DFT results

Calculations on the reaction C2F3O2* + H2 → CF3COOH + H* at a full inhibitor layer of CF3COOH (bound by CF3COOH → C2O2F3* + ½ H2; 5.6 per nm²) on bare TiN(100) (1.78 nm² cell, gas at 10 Pa) with transition-state theory on rev-vdW-DF2//r2SCAN+rVV10 (remark: r2SCAN+rVV10 missed its lab check on layers' densities and losses; a higher saddle may lie on the way; the loss may only thin the layer) yield a log10 of the net turnover frequency in s⁻¹ at 150 °C, neglecting competing reactions of -23.0, a log10 of the net turnover frequency in s⁻¹ at 250 °C, neglecting competing reactions of -16.9, a log10 of the net turnover frequency in s⁻¹ at 350 °C, neglecting competing reactions of -12.8 and a log10 of the net turnover frequency in s⁻¹ at 450 °C, neglecting competing reactions of -9.9.

Calculations on the reaction Ru(tmm)(CO)3 → C7H5O3Ru* + H* (by C-H scission; Ru(tmm)(CO)3 = tricarbonyl(trimethylenemethane)ruthenium) on clean (100)-oriented TiC surface (1.21 nm² cell) with r2SCAN+rVV10 (remark: not checked against measurements) yield a ΔE_r for forming the adsorbed products from the non-interacting reactants, with the surface annealed of -0.41 eV.